First-principles data

According to r2SCAN+rVV10//rev-vdW-DF2, Ta(N(CH3)2)5(ad) → Ta(N(CH3)2)4(ad) + N(CH3)2(ad) on Al3Ta(110) (Al-terminated) (remark: the same calculation in rev-vdW-DF2 missed its lab check) has an activation barrier from the adsorbed reactant of 0.27 eV and an energy of the transition state relative to the gas-phase reactant of -0.61 eV.
According to RPBE//rev-vdW-DF2, SiHF3(ads) → SiF3(ads) + H(ads) on Si-terminated PtSi(011) (axes b < a < c) (remark: the reactant is unbound in this method, so this means little) has an activation barrier from the adsorbed reactant of 0.44 eV.
At the r2SCAN+rVV10//rev-vdW-DF2 level, SiHN(CH3)2(ads) → N(CH3)2(ads) + SiH(ads) on δ-Ni2Si(100) with Ni termination, axes b < a < c (remark: the same calculation in rev-vdW-DF2 missed its lab check) shows an activation barrier from the adsorbed reactant of 1.18 eV.
According to r2SCAN+rVV10//rev-vdW-DF2, SiH3Cl(a) → SiH3(a) + Cl(a) on the (110) face of CsCl-prototype RuSi terminated by both Ru and Si (remark: the same calculation in rev-vdW-DF2 missed its lab check; the saddle has no imaginary mode on a rigid slab; it probably has a faster way to split) has an activation barrier from the adsorbed reactant of 0.87 eV and an energy of the transition state relative to the gas-phase reactant of -1.03 eV.